{"compound": "alpha-Bi₅O₇I", "method": "r²SCAN shifted to the HSE06 gap + SOC", "refractive index n (λ → ∞)": 2.38, "high-frequency relative permittivity": 5.68, "refractive index at 589 nm": 2.52, "Δn(λ → ∞)": 0.050, "birefringence value (Δn) at λ = 589 nm": 0.071, "V-number": 13}
{"compound": "monoclinic PaAc₂K₂Te₆", "space_group": "C2/m", "method": "r²SCAN+rVV10", "net magnetization [μB/atom]": 0.09}
{"compound": "monoclinic Sc₆Si₂AsSe₃", "space_group": "C2/m", "method": "r²SCAN", "heat of formation [eV per atom]": -1.49}
{"compound": "orthorhombic Ag₂BaGeS₄", "space_group": "I222", "method": "HSE", "calculated minimum direct band gap [eV]": 1.80, "calculated Eg^SOC [eV]": 1.66, "measured": "Ag2BaGeS4 (tetragonal, I-42m): band gap = 2.12 eV"}
{"compound": "orthorhombic Ga₉Rh₃Y₂", "space_group": "Cmcm", "method": "r²SCAN", "Y 4d orbital occupancy per atom": 2.3, "occupied Y 4d band centre relative to EF [eV]": -2.62, "Rh 4d orbital occupancy per atom": 8.4, "occupied Rh 4d band centre relative to EF [eV]": -2.80, "Ga 4s orbital occupancy per atom": 1.0, "occupied Ga 4s band centre relative to EF [eV]": -6.73}
{"compound": "K2YUTe4", "space_group": "P2/m", "method": "r²SCAN+rVV10", "DOS effective mass md* of the conduction band [m₀]": 0.91, "Nc at 300 K [cm⁻³]": 2.2e+19, "energy offset of the next same-spin conduction band [eV]": 0.02, "effective mass of holes [m₀]": 3.1, "valence band DOS mass [m₀]": 5.5, "effective DOS Nv (T = 300 K) [cm⁻³]": 3.2e+20}
{"compound": "tetragonal Sn₂PtPdSr", "space_group": "I4̄m2", "method": "r²SCAN", "Sn 5p orbital occupancy per atom": 3.0, "occupied Sn 5p band centre relative to EF [eV]": -3.06}
{"compound": "C10H13BiI2O2", "space_group": "C2/c", "method": "r²SCAN+rVV10", "⟨V_Bader⟩(H) [Å^3]": 6.8, "⟨V_Bader⟩(C) [Å^3]": 9.9, "⟨V_Bader⟩(Bi) [Å^3]": 25.5, "⟨V_Bader⟩(O) [Å^3]": 11.6, "⟨V_Bader⟩(I) [Å^3]": 51.8}